{"formula": "SnGePCl", "case": "2D sheet, +2.25% biaxial strain in its plane", "xc": "DFT-PBEsol", "remark": "doubtful: the k-points may have missed a band edge, or a crossing of bands", "conduction-band effective mass [m_0]": 0.59}
{"formula": "3R-WS2", "sg": "R3m", "case": "-3.6% biaxial strain in the (0001) plane, other dimensions held", "xc": "PBE+D3(BJ)", "conduction-band effective mass [m_0]": 0.41}
{"formula": "W2MoSe6", "case": "sheet", "xc": "GFN1-xTB (tight binding)", "conduction-band effective mass [m_0]": 0.58}
{"formula": "GaInYN3", "sg": "I4mm", "xc": "mBJ", "conduction-band effective mass [m_0]": 0.13}
{"formula": "BeBrCl", "sg": "Ima2", "case": "-1% uniaxial strain along [001]", "xc": "r2SCAN+D3(BJ)", "conduction-band effective mass [m_0]": 0.56}
{"formula": "ScGaO3", "sg": "C2/m", "xc": "DFT-PBE", "conduction-band effective mass [m_0]": 0.43}
{"formula": "cubic BaTiO3", "sg": "Pm-3m", "case": "-1.5% biaxial strain in the (001) plane", "experimental value": "BaTiO3 (P4mm): electron mass = 6.5 m_e (n-type)", "xc": "DFT-PBEsol", "conduction-band effective mass [m_0]": 0.56}
{"formula": "ordered ZrS0.5Se1.5", "case": "2D sheet", "xc": "DFT (r2SCAN)", "remark": "doubtful", "conduction-band effective mass [m_0]": 0.44}